free-standing (111) slab of polar orthorhombic (Pca21) ZrO<sub>2</sub> with 3 cation layers, polar axis c, 1×2 cell, with 1 × (O²⁻ added on the positive face and O²⁻ taken off on the negative face) per 92 Å² cell; r²SCAN+rVV10 (remark: not checked against measurements); bond length averaged over cation layer 1 counting inward from the face toward which the polarization points: 2.113 angstrom; bond length averaged over cation layer 2 counting inward from the face toward which the polarization points: 2.145 angstrom; bond length averaged over cation layer 3 counting inward from the face toward which the polarization points: 2.117 angstrom
freestanding Hf<sub>0.5</sub>Zr<sub>0.5</sub>O<sub>2</sub> membrane with (001) faces and 2 cation layers, derived from the tetragonal P42/nmc polymorph, indexed on a 3.6 × 3.6 × 5.2 Å cell, Hf and Zr in alternate planes, with 2 × (O replaced by 2 F) on each face per 26 Å² cell; r²SCAN+rVV10 (remark: not checked against measurements; the film left that phase as it relaxed, and what it became depends on the search); mean metal–ligand bond distance ⟨d⟩ in metal layer 1 numbered from the surface and averaged over the two faces: 2.095 angstrom
unsupported 8-cation-layer HfO<sub>2</sub> (-101) slab cleaved from the monoclinic P21/c phase, with 1 × (3 O replaced by 2 N) on each face per 35 Å² cell; r²SCAN+rVV10 (remark: not checked against measurements); mean metal–ligand bond distance ⟨d⟩ in metal layer 1 numbered from the surface and averaged over the two faces: 2.038 angstrom; mean metal–ligand bond distance ⟨d⟩ in metal layer 2 numbered from the surface and averaged over the two faces: 2.137 angstrom; mean metal–ligand bond distance ⟨d⟩ in metal layer 3 numbered from the surface and averaged over the two faces: 2.153 angstrom; mean metal–ligand bond distance ⟨d⟩ in metal layer 4 numbered from the surface and averaged over the two faces: 2.129 angstrom